First-principles data

PdPbF6 [R-3m, no. 166] was studied in HSE, where its computed band gap equals 3.22 eV.

Within r²SCAN, Mo2BC [Amm2] (remark: without LO-TO splitting) is found to have a highest zone-center phonon frequency of 588 cm⁻¹.

MgHgS2 [I-42d, no. 122] was studied in DFT-LDA (remark: doubtful: it includes the strain energy of another functional's geometry), where its formation energy equals -0.86 eV per atom.

Within LAK, Ba3BeN2Se [P4/mmm] is found to have a mean electron effective mass of 0.45 electron masses.

SrAg2Se2 [P-3m1, no. 164] was studied in PET-MAD-S 1.6 (machine-learned potential), where its bulk modulus equals 50 GPa.

LuScB4 [Pmmm, no. 47] was studied in r²SCAN+SOC, where its density of states within about 0.4 eV of the Fermi level equals 0.267 states/eV per atom and its energy of mixing from ScB2 and LuB2 in the P6/mmm structure equals 7.518 meV/atom.

Within PET-OMAD-S (machine-learned potential), NaLi5 [P-62m, no. 189] is found to have a volume of 22.9 Å³ per atom.

Within PET-OMat-S (machine-learned potential), Ga2Al2BP5 [R3m, no. 160] is found to have a lowest optical phonon at the zone centre (negative if imaginary) of 58.74 cm⁻¹, a mean lattice thermal conductivity at 300 K of 15.31 W/(m K), a lattice thermal conductivity across the c axis at 300 K of 16.25 W/(m K) and a mean lattice thermal conductivity at 300 K with a single isotope of each element of 15.48 W/(m K).

Within r²SCAN, PNO [P32] is found to have a volume of 11.1 Å³ per atom.

Ge2BiSbSe5 [Cm, no. 8] (uniaxial [100] strain of +0.5%) was studied in HSE, where its computed band gap equals 0.40 eV.

AuAg2In [P4/mmm, no. 123] was studied in PET-OMAD-S (machine-learned potential), where its shear modulus (Hill average) equals 22.95 GPa, its Young's modulus (Hill average) equals 63.98 GPa, its elastic constant C11 equals 124.3 GPa, its elastic constant C12 equals 98.61 GPa, its elastic constant C13 equals 84.23 GPa and its elastic constant C33 equals 122.3 GPa.

Within r²SCAN+D3(BJ)-ATM, Na2LiS3 [Cm, no. 8] is found to have a mean electronic relative permittivity of 3.792 and a long-wavelength refractive index (mean over directions) of 1.947.

Within GGA-PBEsol, Pb2GeSi7 [Imm2, no. 44] is found to have a density of states within about 0.2 eV of the Fermi level of 0.093 states/eV per atom, a shear modulus (Hill average) of 38.17 GPa, a Young's modulus (Hill average) of 96.87 GPa, a Poisson's ratio (Hill average) of 0.269, a longitudinal speed of sound in a polycrystal of 5.005 km/s and a transverse speed of sound in a polycrystal of 2.814 km/s.

Within r²SCAN, Na2SiSeO6 [R3] (+1.5% biaxial strain in the (11-20) plane) is found to have a volume of 10.8 Å³ per atom.

Within SevenNet-l3i5 (machine-learned potential), ZnLa3O [Pm-3m] is found to have a bulk modulus of 54 GPa.

Within GGA-PBEsol, Pt6AuMn [Fm-3m] (remark: not the ground state; without LO-TO splitting) is found to have a highest zone-center phonon frequency of 202 cm⁻¹.

Within rVV10, NbVMo2Se8 [Pmm2, no. 25] is found to have a formation energy of -0.64 eV per atom.

Within GGA-PBEsol, AgCuCdSiSe4 [I-4, no. 82] (uniaxial [110] strain of +2.4%) (remark: without LO-TO splitting) is found to have a highest zone-center phonon frequency of 387 cm⁻¹.

Within r²SCAN, Ta3MoAu2 [Amm2] is found to have a formation energy of -0.07 eV per atom.

Within r²SCAN, Ni2Ga2Al [P-3m1, no. 164] ((0001) plane strained biaxially by +1%, remaining dimensions unchanged) is found to have a mean distance to the nearest neighbour of 2.415 Å, a shortest distance from Ga to its first shell of neighbours of 2.409 Å and a longest distance from Ga to its first shell of neighbours of 2.908 Å.

TiZnSi [Cmcm] was studied in HSE12, where its computed band gap equals 0.00 eV.

Within GGA-PBEsol, SnZn4Se5 [I-4m2] is found to have a mean electron effective mass of 0.40 electron masses.

Li4NF [R-3m, no. 166] was studied in LAK, where its computed smallest direct gap equals 1.110 eV.

ZrAg2In [P2/m] was studied in GGA-PBEsol, where its density of states within about 0.2 eV of the Fermi level equals 0.465 states/eV per atom, its mean Fermi velocity equals 5.312 10⁵ m/s, its Drude plasma energy (mean over directions) equals 4.904 eV and its resistivity times mean free path, ρλ (mean over directions) equals 14.00 10⁻¹⁶ Ω m².